Q: What does r²SCAN+D3(BJ) give for a nanosheet of WMoS2Se2 [Cm, no. 8] (3 layers)?
A: The electron affinity is 4.13 eV.

Task: estimate the PBE+D3 result for the (110) face of NaS2 [I-42d, no. 122] (3.4 Å film).
Answer: electron affinity 2.91 eV